Ga7P2As3Sb2 in Cm, at 0.5 GPa / r2SCAN meta-GGA / optical transition energy (median): 4.101 eV
SrCaAu2Ga2 in P-3m1, -1% [0001] uniaxial strain / rSCAN (remark: doubtful: the k-mesh, or the interpolation on it, may be too coarse) / N(E) within ~0.2 eV of E_F: 0.531 states/eV per atom
Al5N2P2As in I-4m2, on the lattice of Al5N2P2Sb / revTPSS / N(E) within ~0.2 eV of E_F: 0.084 states/eV per atom
AgAuGa8 in C222 / r2SCAN meta-GGA / calculated density: 7.756 g cm⁻³ / average nearest-neighbor distance ⟨d_NN⟩: 2.612 Å / lattice constant a: 5.739 Å / lattice constant b: 12.01 Å / lattice constant c: 5.358 Å / mean Ga-site bond distance (CN = 4): 2.688 Å